Simulation summary

ZnIn2SnN4 in I-4
functional: HISS
computed electronic band gap: 1.5 eV

GeZr4S3Se7 in P3m1
functional: SevenNet-l3i5+D3(BJ) (machine-learned potential)
elastic modulus C44: 7.57 GPa
ν_VRH: 0.287

CsKPdH2 in I4mm
functional: PBEsol
elastic modulus C13: 10.24 GPa
elastic modulus C33: 16.18 GPa
elastic modulus C44: 3.09 GPa
ν_VRH: 0.324
longitudinal sound velocity v_l (polycrystalline): 2.375 km s⁻¹
aggregate shear-wave velocity V_S: 1.211 km s⁻¹

CdTe
functional: PET-OMAD-S (machine-learned potential)
arithmetic mean of the Voigt and Reuss shear moduli: 13.58 GPa
E_VRH: 36.66 GPa
elastic modulus C11: 51.54 GPa
elastic modulus C12: 35.43 GPa
elastic modulus C44: 19.25 GPa
ν_VRH: 0.350
observed: shear modulus = 14.2 GPa, Young's modulus = 37.3 GPa, C11 = 53.3 GPa (zinc blende), C12 = 36.5 GPa (cubic, single crystal, 300 K, ultrasonic or resonance frequency), C44 = 19.57 GPa (cubic, single crystal, 77 K, constant electric field), Poisson's ratio = 0.4

Cs2ThBr6 in P-3m1
functional: r²SCAN
highest Γ-point phonon frequency of the simulation cell: 186.8 cm-1

WNbGe2Si2 in Cm
functional: r²SCAN
average volume per atom: 15 Å³/atom

TaPtGa in F-43m
functional: vdW-DF3-opt1
average volume per atom: 18 Å³/atom

LiBa2NbO6 in Fm-3m
functional: r2SCAN+SOC
computed electronic band gap: 0.0 eV